DFT results

With r2SCAN+rVV10, we obtain for the (01-15) surface of SnTe4 in R-3m a surface energy of 0.3 J/m2.
Calculations on orthorhombic Nb₂CH₂ (111) in Fdd2, no. 43 with r2SCAN meta-GGA yield a surface energy of 1.9 J/m2.
With r2SCAN+rVV10, we obtain for the (001) surface of Cs2CdGeSe4 in C2/c a surface energy of 0.2 J/m2.
Calculations on tetragonal BeCdSi₂P₄ (100) in I4̄, no. 82 with r2SCAN meta-GGA yield a surface energy of 0.9 J/m2.
With r2SCAN meta-GGA, we obtain for tetragonal ordered Zr₀.₇₅Ti₀.₂₅O₂ (105) in I4̄2m, no. 121 a surface energy of 1.4 J/m2.
Calculations on the (110) surface of RuOsSi4 in Cmce with r2SCAN meta-GGA yield a surface energy of 1.6 J/m2.
Calculations on the (103) surface of ScTi2Ru3 in P4/mmm with r2SCAN meta-GGA yield a surface energy of 2.6 J/m2.
Calculations on trigonal SrI₂·6H₂O (202̄1) in P321, no. 150 with r2SCAN+rVV10 yield a surface energy of 0.2 J/m2.